DFT results

Crystal; Space group; System; Theory; Remark; Result
hexagonal Ga₂SeS; P6₃mc; -1% uniaxial strain along [1-100]; PBEsol+D3; -; "hole effective mass (harmonic mean over directions) 0.295 mₑ; strain energy per atom 0.756 meV atom⁻¹; axial stress under uniaxial loading (tensile positive) -0.971 GPa"
CuFePCl; Pmm2; -; DFT (LDA); -; "electronic DOS in a window of about ±0.4 eV centered on the Fermi energy 0.458 states/eV per atom; maximum site-projected spin moment 2.666 μB"
rhombohedral BiLiO₃; R3̄c; -; PBE+D3(BJ); doubtful: it includes the strain energy of another functional's geometry; ΔEf -1.26 eV/atom
tetragonal NiRuGe₂; P4/mmm; -; DFT-PBE; -; "electronic DOS in a window of about ±0.2 eV centered on the Fermi energy 0.547 states/eV per atom; mean Fermi speed 4.033 10⁵ m/s"
trigonal NiMnP₂; P3̄m1; on the lattice of MnNiAs2; DFT-PBE; -; "average nearest-neighbour interatomic distance 2.450 Å; average P-site bond length (6 nearest neighbors) 2.467 Å"
Al6AsSb5; Cm; -; PBE0; -; theoretical E_gap 2.20 eV
rhombohedral InCdGaO₄; R3m; at 7.5 GPa; DFT (r2SCAN); -; "unit cell dimension a 3.321 Å; c-axis length 26.83 Å; density 7.016 g/cm3; average nearest-neighbour interatomic distance 2.008 Å; average Ga-site bond length (5 nearest neighbors) 1.919 Å"
hexagonal TiZrGe₂; P6̄m2; started as P3m1; DFT (r2SCAN); -; "electronic DOS in a window of about ±0.2 eV centered on the Fermi energy 0.217 states/eV per atom; relative total energy (P6̄m2 phase taken as zero) 0.31 meV atom⁻¹"
Ti2Si3C5; R3m; -; DFT-PBEsol; -; softest optical mode frequency at q = 0 (negative if unstable) 66.84 cm-1
monoclinic AlGaIn₂O₆; Cm; -0.8% uniaxial strain along [010]; DFT-PBE; -; "unit cell dimension a 12.68 Å; cell parameter along the b axis 3.212 Å; c-axis length 6.028 Å; density 5.770 g/cm3; average nearest-neighbour interatomic distance 1.932 Å; shortest O nearest-neighbour distance 1.805 Å"
trigonal HfGeO₄; P321; at 0.5 GPa; HSE06@PBE; -; theoretical minimum direct energy gap 5.801 eV
tetragonal Ge₅As₃; P4/mmm; P4/mmm order with 58% unlike pairs; DFT (r2SCAN); doubtful: it includes the strain energy of another functional's geometry; configurational energy (Pm3̄m ordering taken as zero) 14.47 meV atom⁻¹
monoclinic HfSn₂GeSi₂N₈; Pm; +1.6% biaxial strain in the (001) plane; DFT-PBE; -; theoretical E_gap 1.66 eV
monoclinic Si₃GeO₈; C2; +2.25% shear strain between [010] and [001]; DFT-PBEsol; -; "average nearest-neighbour interatomic distance 1.633 Å; shortest Si nearest-neighbour distance 1.618 Å; largest Si–ligand distance in the first coordination shell 1.633 Å"
trigonal CoAg; P3m1; -; DFT-PBEsol; -; atomic volume 13.7 Å³ per atom
tetragonal TeMoO₆; P4/mbm; at 10 GPa; DFT (LDA); doubtful; hole effective mass (harmonic mean over directions) 1.696 mₑ
orthorhombic Sn₂TaSrSi₂; Amm2; -; DFT-PBEsol; -; electronic DOS in a window of about ±0.2 eV centered on the Fermi energy 0.527 states/eV per atom
PbSn4Se5; I4/mmm; on the lattice of PbSn4S5; DFT-PBEsol; -; "average nearest-neighbour interatomic distance 2.866 Å; average Se-site bond length (6 nearest neighbors) 2.889 Å"
ZrS₂; -; 2D slab, +2% uniaxial strain along a shortest lattice vector; DFT-PBE; -; VBM depth below vacuum 6.44 eV
orthorhombic ZnCd₂SeTe₂; Imm2; -; DFT (r2SCAN); -; theoretical E_gap 1.05 eV
orthorhombic Si₃N₂O₃; Cmc2₁; -; PBE+D3; -; theoretical E_gap 3.17 eV
tetragonal Ta₃Ge₅; P4/mmm; -; DFT (r2SCAN); -; atomic volume 16.8 Å³ per atom
orthorhombic Al₃Ga₂Sb₅; Imm2; -; DFT (r2SCAN); -; theoretical minimum direct energy gap 1.225 eV
GdCo4Al; P6/mmm; -; PBE+U; -; "unit cell dimension a 8.633 Å; c-axis length 4.012 Å"